Simulation summary

crystal, space group, case, functional, remark, surface energy [J/m²]
Fe2 Pt1, I4/mmm, (110) surface, DFT-r2SCAN, -, 2.3
B1 Lu1 Ni4, P6/mmm, "(11-22) surface, non-spin-polarized", RPBE, -, 1.8
BeSnP2, I-42d, (116) surface, r²SCAN+rVV10, -, 1.2
Ir1 O5 Sr2, Pnma, (102) surface, DFT-r2SCAN, -, 0.9
In2 P4 Sn1 Zn1, I-4, (110) surface, r²SCAN+rVV10, may be polar, 0.9
Al7 Ga1 N8, Cm, (021) surface, DFT-r2SCAN, -, 2.4
Ge1 Ni3 Ta2, P63/mmc, (21-30) surface, DFT-r2SCAN, -, 2.5
Ag2 Mg10 Y1, Fmmm, (110) surface, DFT-r2SCAN, -, 0.9
Cu2 Ga2 S3 Se1, C2, (001) surface, DFT-r2SCAN, -, 0.5
Mg1 Pd5 Sb1, P4/mmm, (112) surface, DFT-r2SCAN, -, 1.3
HT-TiPtGe, -, (100) surface, DFT-r2SCAN, -, 1.9
Ga2 Ge2 O7, C2/c, (11-1) surface, DFT-r2SCAN, -, 0.9
Mg2IrCu3, R-3m, (21-31) surface, DFT-r2SCAN, -, 1.6
Nb4NiSi, P4/mcc, "(210) surface, no spin", DFT-r2SCAN, -, 2.8
alpha-germanium selenide, Pnma, (100) surface, r²SCAN+D4, -, 0.2
Cu1 Ga5 Rh6, Cmmm, (010) surface, DFT-r2SCAN, -, 1.7